First-principles data

Within HSE, calcium incorporated on the aluminum sublattice adjacent to zirconium incorporated on the aluminum sublattice in w-aluminium nitride (charge -1, spin 1/2, about Cs symmetry, nucleus: Ca with 4 N at 2.19 to 2.26 Å, part of the defect, 3.23 Å from the atom with the most spin) (remark: the isotropic part lacks core polarization) is found to have a principal ⁴³Ca hyperfine coupling smallest in magnitude of -0.53 MHz, a middle principal ⁴³Ca hyperfine interaction constant by absolute value of 1.41 MHz and a largest-magnitude principal value of the ⁴³Ca hyperfine tensor of 1.81 MHz.